monoclinic NbWS4 in Cm, -1.5% uniaxial deformation along [010] by r2SCAN+D3(BJ) => distance from sulfur to the furthest atom in its first coordination sphere 2.476 Å, average strain perpendicular to the loading direction 0.269 %
monoclinic VFeP2S6 in C2, -1% equibiaxial strain in (001) by rVV10 => distance from sulfur to the furthest atom in its first coordination sphere 2.074 Å, lattice strain perpendicular to the (001) planes 0.550 %
monoclinic Zn5S3Te2 in C2, +3% uniaxial deformation along [010] by PBEsol => distance from sulfur to the furthest atom in its first coordination sphere 2.373 Å, average strain perpendicular to the loading direction -1.063 %
monoclinic KCrAs2S7 in C2, +1.6% equibiaxial strain in (001) by PBEsol => distance from sulfur to the furthest atom in its first coordination sphere 2.397 Å, lattice strain perpendicular to the (001) planes -0.978 %
orthorhombic Sn2SSe in Pmn21, -1.5% equibiaxial strain in (010) by rev-vdW-DF2 => distance from sulfur to the furthest atom in its first coordination sphere 2.703 Å, lattice strain perpendicular to the (010) planes 0.775 %
anhydrite II (CaSO4), -3% equibiaxial strain in (010) by PBEsol => distance from sulfur to the furthest atom in its first coordination sphere 1.480 Å, lattice strain perpendicular to the (010) planes 1.690 %
Cu2GaAlS4 in I-4, +2.25% biaxial strain in the (001) plane, other dimensions held by PBE (remark: doubtful) => distance from sulfur to the furthest atom in its first coordination sphere 2.369 Å
orthorhombic Sc2PbS4 in Pnma, +1.2% equibiaxial strain in (001) by PBEsol => distance from sulfur to the furthest atom in its first coordination sphere 2.642 Å, lattice strain perpendicular to the (001) planes -1.008 %
RbSO2F in P21/m, +2% biaxial strain in the (001) plane by PBEsol => distance from sulfur to the furthest atom in its first coordination sphere 1.478 Å, lattice strain perpendicular to the (001) planes -0.935 %
monoclinic HfPtS2Te2 in Pm, +1% equibiaxial strain in (001) by rev-vdW-DF2 => distance from sulfur to the furthest atom in its first coordination sphere 2.620 Å, lattice strain perpendicular to the (001) planes -1.092 %
monoclinic Cs2FeGaS4 in C2, -1.5% equibiaxial strain in (001) by LDA => distance from sulfur to the furthest atom in its first coordination sphere 2.266 Å, lattice strain perpendicular to the (001) planes 0.618 %
orthorhombic PbHfS3 in Pnma, -1% uniaxial deformation along [010] by PBE => distance from sulfur to the furthest atom in its first coordination sphere 2.725 Å, average strain perpendicular to the loading direction 0.288 %
monoclinic TaNb3S8 in P2/m, -1% equibiaxial strain in (001) by PBE+D3(BJ) => distance from sulfur to the furthest atom in its first coordination sphere 2.465 Å, lattice strain perpendicular to the (001) planes 0.336 %
Mg2Sn2STe3 in Pmmm, +4.5% biaxial strain in the (001) plane by PBEsol => distance from sulfur to the furthest atom in its first coordination sphere 3.177 Å, lattice strain perpendicular to the (001) planes -2.847 %
orthorhombic HfSnS4 in Cmmm, +1.5% equibiaxial strain in (001) by PBEsol => distance from sulfur to the furthest atom in its first coordination sphere 2.681 Å, lattice strain perpendicular to the (001) planes -1.124 %
monoclinic SnMoS4 in Cm, -1.5% equibiaxial strain in (100) by PBE+D3(BJ) => distance from sulfur to the furthest atom in its first coordination sphere 2.633 Å, lattice strain perpendicular to the (100) planes 1.274 %